Calculated properties

an O vacancy in amorphous In-Ga oxide (In:Ga = 1:1) (180-atom sample no. 8) was studied in HSE06 (relaxed in HSE06) + transition-state theory with r²SCAN prefactors (remark: a learned potential made the glass; not checked against measurements), where its log10 of the defect's diffusivity in cm²/s (charge +2, at 100 °C) equals -23.3, its log10 of the defect's diffusivity in cm²/s (charge +2, at 200 °C) equals -18.7, its log10 of the defect's diffusivity in cm²/s (charge +2, at 300 °C) equals -15.7 and its log10 of the defect's diffusivity in cm²/s (charge +2, at 400 °C) equals -13.7.
interstitial H in amorphous In-Ga-Zn-O with an In:Ga:Zn atomic ratio of 2:3:1 (model 5 (174 atoms/cell)) was studied in HSE06 + transition-state theory with r²SCAN prefactors (remark: a learned potential made the glass; the activation energy is too high, to judge by measurements), where its log10 of the defect's diffusivity in cm²/s (charge +1, at 100 °C) equals -22.3, its log10 of the defect's diffusivity in cm²/s (charge +1, at 200 °C) equals -17.8, its log10 of the defect's diffusivity in cm²/s (charge +1, at 300 °C) equals -14.9 and its log10 of the defect's diffusivity in cm²/s (charge +1, at 400 °C) equals -12.9.
V_O in a-Ga-Zn-O (Ga:Zn = 1:5) (model 2 (150 atoms/cell)) was studied in HSE06 (relaxed in HSE06) + transition-state theory with r²SCAN prefactors (remark: a learned potential made the glass; not checked against measurements), where its log10 of the defect's diffusivity in cm²/s (at 100 °C, Fermi level at the conduction band minimum, with trapping at charge 0) equals -28.6, its log10 of the defect's diffusivity in cm²/s (at 200 °C, Fermi level at the conduction band minimum, with trapping at charge 0) equals -22.8, its log10 of the defect's diffusivity in cm²/s (at 300 °C, Fermi level at the conduction band minimum, with trapping at charge 0) equals -18.9 and its log10 of the defect's diffusivity in cm²/s (at 400 °C, Fermi level at the conduction band minimum, with trapping at charge 0) equals -16.3.
interstitial H in amorphous In-Ga oxide (In:Ga = 1:5) (180-atom sample no. 1) was studied in r²SCAN + transition-state theory (remark: a learned potential made the glass; the activation energy is too high, to judge by measurements), where its log10 of the defect's diffusivity in cm²/s (at 100 °C, Fermi level at the conduction band minimum, with trapping at charge -1) equals -20.3, its log10 of the defect's diffusivity in cm²/s (at 200 °C, Fermi level at the conduction band minimum, with trapping at charge -1) equals -16.3, its log10 of the defect's diffusivity in cm²/s (at 300 °C, Fermi level at the conduction band minimum, with trapping at charge -1) equals -13.7 and its log10 of the defect's diffusivity in cm²/s (at 400 °C, Fermi level at the conduction band minimum, with trapping at charge -1) equals -11.9.
oxygen vacancy in amorphous In–Ga–Zn–O (In:Ga:Zn = 3:2:1) (model 2 (174 atoms/cell)) was studied in DD-PBE0 + transition-state theory with r²SCAN prefactors (remark: a learned potential made the glass; not checked against measurements; the highest saddle's energy is only estimated; corrected for the glass's own relaxation), where its log10 of the defect's diffusivity in cm²/s (at 100 °C, Fermi level at the conduction band minimum, with trapping at charge 0) equals -30.3, its log10 of the defect's diffusivity in cm²/s (at 200 °C, Fermi level at the conduction band minimum, with trapping at charge 0) equals -23.8, its log10 of the defect's diffusivity in cm²/s (at 300 °C, Fermi level at the conduction band minimum, with trapping at charge 0) equals -19.6 and its log10 of the defect's diffusivity in cm²/s (at 400 °C, Fermi level at the conduction band minimum, with trapping at charge 0) equals -16.6.
Within HSE06 (relaxed in HSE06) + transition-state theory with r²SCAN prefactors, V_O in a-In-Zn-O (In:Zn = 5:1) (model 4 (174 atoms/cell)) (remark: a learned potential made the glass; not checked against measurements; corrected for the glass's own relaxation) is found to have a log10 of the defect's diffusivity in cm²/s (charge +2, at 100 °C) of -18.5, a log10 of the defect's diffusivity in cm²/s (charge +2, at 200 °C) of -15.0, a log10 of the defect's diffusivity in cm²/s (charge +2, at 300 °C) of -12.8 and a log10 of the defect's diffusivity in cm²/s (charge +2, at 400 °C) of -11.1.
Within HSE06 + transition-state theory with r²SCAN prefactors, an O vacancy in amorphous In-Ga-Zn oxide (In:Ga:Zn = 1:4:1) (174-atom sample no. 2) (remark: a learned potential made the glass; not checked against measurements) is found to have a log10 of the defect's diffusivity in cm²/s (at 100 °C, Fermi level at the conduction band minimum, with trapping at charge 0) of -19.5, a log10 of the defect's diffusivity in cm²/s (at 200 °C, Fermi level at the conduction band minimum, with trapping at charge 0) of -15.5, a log10 of the defect's diffusivity in cm²/s (at 300 °C, Fermi level at the conduction band minimum, with trapping at charge 0) of -12.9 and a log10 of the defect's diffusivity in cm²/s (at 400 °C, Fermi level at the conduction band minimum, with trapping at charge 0) of -11.1.
V_O in a-In-Zn-O (In:Zn = 1:1) (model 6 (162 atoms/cell)) was studied in HISS + transition-state theory with r²SCAN prefactors (remark: a learned potential made the glass; not checked against measurements), where its log10 of the defect's diffusivity in cm²/s (at 100 °C, Fermi level at the conduction band minimum, with trapping at charge 0) equals -19.8, its log10 of the defect's diffusivity in cm²/s (at 200 °C, Fermi level at the conduction band minimum, with trapping at charge 0) equals -15.8, its log10 of the defect's diffusivity in cm²/s (at 300 °C, Fermi level at the conduction band minimum, with trapping at charge 0) equals -13.2 and its log10 of the defect's diffusivity in cm²/s (at 400 °C, Fermi level at the conduction band minimum, with trapping at charge 0) equals -11.5.
H interstitial in an amorphous Ga-Zn mixed oxide (Ga:Zn = 1:1 by moles of metal) (model 1 (162 atoms/cell)) was studied in r²SCAN + transition-state theory (remark: a learned potential made the glass; the activation energy is too high, to judge by measurements), where its log10 of the defect's diffusivity in cm²/s (charge +1, at 100 °C) equals -16.7, its log10 of the defect's diffusivity in cm²/s (charge +1, at 200 °C) equals -13.4, its log10 of the defect's diffusivity in cm²/s (charge +1, at 300 °C) equals -11.2 and its log10 of the defect's diffusivity in cm²/s (charge +1, at 400 °C) equals -9.7.
oxygen vacancy in amorphous In–Ga–Zn–O (In:Ga:Zn = 1:3:2) (model 5 (168 atoms/cell)) was studied in HSE06 (relaxed in HSE06) + transition-state theory with r²SCAN prefactors (remark: a learned potential made the glass; not checked against measurements), where its log10 of the defect's diffusivity in cm²/s (charge +2, at 100 °C) equals -22.8, its log10 of the defect's diffusivity in cm²/s (charge +2, at 200 °C) equals -18.1, its log10 of the defect's diffusivity in cm²/s (charge +2, at 300 °C) equals -15.0 and its log10 of the defect's diffusivity in cm²/s (charge +2, at 400 °C) equals -12.9.
H interstitial in an amorphous In-Zn mixed oxide (In:Zn = 1:5 by moles of metal) (average over samples) was studied in HSE06 + transition-state theory with r²SCAN prefactors (remark: a learned potential made the glass; the activation energy is too high, to judge by measurements), where its log10 of the defect's diffusivity in cm²/s (charge +1, at 100 °C) equals -16.7, its log10 of the defect's diffusivity in cm²/s (charge +1, at 200 °C) equals -13.5, its log10 of the defect's diffusivity in cm²/s (charge +1, at 300 °C) equals -11.4 and its log10 of the defect's diffusivity in cm²/s (charge +1, at 400 °C) equals -10.0.
Within r²SCAN + transition-state theory, V_O defect in amorphous InGaZnO$_{4}$ with a low density of 5.24 g/cm³ (model 3 (168 atoms/cell)) (remark: a learned potential made the glass; not checked against measurements; corrected for the glass's own relaxation) is found to have a log10 of the defect's diffusivity in cm²/s (at 100 °C, Fermi level at the conduction band minimum, with trapping at charge 0) of -21.2, a log10 of the defect's diffusivity in cm²/s (at 200 °C, Fermi level at the conduction band minimum, with trapping at charge 0) of -16.5, a log10 of the defect's diffusivity in cm²/s (at 300 °C, Fermi level at the conduction band minimum, with trapping at charge 0) of -13.5 and a log10 of the defect's diffusivity in cm²/s (at 400 °C, Fermi level at the conduction band minimum, with trapping at charge 0) of -11.4.
interstitial H in amorphous In-Ga-Zn-O with an In:Ga:Zn atomic ratio of 5:1:6 (model 5 (162 atoms/cell)) was studied in HSE06 (relaxed in HSE06) + transition-state theory with r²SCAN prefactors (remark: a learned potential made the glass; the activation energy is too high, to judge by measurements), where its log10 of the defect's diffusivity in cm²/s (charge +1, at 100 °C) equals -15.7, its log10 of the defect's diffusivity in cm²/s (charge +1, at 200 °C) equals -12.7, its log10 of the defect's diffusivity in cm²/s (charge +1, at 300 °C) equals -10.7 and its log10 of the defect's diffusivity in cm²/s (charge +1, at 400 °C) equals -9.4.
oxygen vacancy in amorphous In–Ga–Zn–O (In:Ga:Zn = 3:1:2) (model 5 (168 atoms/cell)) was studied in HISS + transition-state theory with r²SCAN prefactors (remark: a learned potential made the glass; not checked against measurements; the highest saddle's energy is only estimated), where its log10 of the defect's diffusivity in cm²/s (charge +2, at 100 °C) equals -18.1, its log10 of the defect's diffusivity in cm²/s (charge +2, at 200 °C) equals -14.5, its log10 of the defect's diffusivity in cm²/s (charge +2, at 300 °C) equals -12.1 and its log10 of the defect's diffusivity in cm²/s (charge +2, at 400 °C) equals -10.5.
interstitial H in amorphous In-Ga-Zn-O with an In:Ga:Zn atomic ratio of 1:3:6 (model 4 (154 atoms/cell)) was studied in DD-PBE0 + transition-state theory with r²SCAN prefactors (remark: a learned potential made the glass; the activation energy is too high, to judge by measurements), where its log10 of the defect's diffusivity in cm²/s (charge +1, at 100 °C) equals -15.4, its log10 of the defect's diffusivity in cm²/s (charge +1, at 200 °C) equals -12.4, its log10 of the defect's diffusivity in cm²/s (charge +1, at 300 °C) equals -10.5 and its log10 of the defect's diffusivity in cm²/s (charge +1, at 400 °C) equals -9.2.
interstitial H in amorphous In-Ga-Zn-O with an In:Ga:Zn atomic ratio of 2:1:2 (model 1 (161 atoms/cell)) was studied in r²SCAN + transition-state theory (remark: a learned potential made the glass; the activation energy is too high, to judge by measurements), where its log10 of the defect's diffusivity in cm²/s (charge +1, at 100 °C) equals -16.4, its log10 of the defect's diffusivity in cm²/s (charge +1, at 200 °C) equals -13.0, its log10 of the defect's diffusivity in cm²/s (charge +1, at 300 °C) equals -10.8 and its log10 of the defect's diffusivity in cm²/s (charge +1, at 400 °C) equals -9.3.